Computed values

According to PET-OMat-S (machine-learned potential), rhombohedral Pb₂TiBiSe₆ (space group R3̄, rhombohedral) (remark: without LO-TO splitting) has an ω_max(Γ) of 194 cm-1.
According to PBEsol, CaLaFe4Ge4 (space group P4/mmm) has an atomic volume of 16 Å3/atom.
At the PBEsol level, tetragonal La₂FeIn (space group P4/mmm, tetragonal) shows an atomic volume of 25 Å3/atom.
According to TASK, trirutile zinc tantalate has a calculated direct band gap of 4.012 eV. As measured, ZnTa2O6 (Pbcn) has a band gap of 4.36 eV.